{"formula": "LuScNb2O8", "sg": "Cm", "xc": "MACE-MPA-0 (machine-learned potential)", "volume [Å³ per atom]": 14.8}